transition-state theory on ωB97M-V//r2SCAN+rVV10 run on amorphous SiO2 surface bearing 4.1 OH groups per nm², reaction O-H* + Ru(tmm)(CO)3 → O-Ru(CO)3(tmm·H)* (Ru(tmm)(CO)3 = tricarbonyl(trimethylenemethane)ruthenium) at a full inhibitor layer of HCOOH (bound by HCOOH + OH* → CHO2* + H2O; 4.1 per nm²), less one molecule per cell,, 1.45 nm² cell, gas at 10 Pa (remark: not checked against measurements; one patch of a glass that a learned potential made; the slab has a lower form; with estimated vibrations) finished: Arrhenius activation energy of the reaction from the adsorbed state (250 °C) = 1.20 eV, log10 of the rate constant of the reaction from the adsorbed state in s⁻¹ (250 °C) = 0.3, log10 of the reverse rate constant in s⁻¹ (250 °C) = 4.2, log10 of the forward rate per site in s⁻¹, ignoring the reverse reaction (250 °C) = -8.0